Simulation summary

Compound	Case	Theory	Remark	Forward barrier from the adsorbed state [eV]	Transition-state energy relative to the separated reactants [eV]	ΔE‡_rev (adsorbed products → TS) [eV]	Effective barrier with desorption included (largest climb from any state to a later one along the reaction path) [eV]
SiO2(101) (α-cristobalite, 4.9 single silanols/nm²)	reaction O-WF5* + AcOH → O-WF4(OAc)* + HF (co-reactant's ligand exchange; following O-H* + WF6 → O-WF5* + HF; the grafted W is bonded to one O of the surface), slab area 1.63 nm² per cell	HSE06-D3(BJ)//r2SCAN+rVV10	r2SCAN+rVV10 missed its lab check on barriers; a lower path may exist	1.17	0.21	0.53	1.17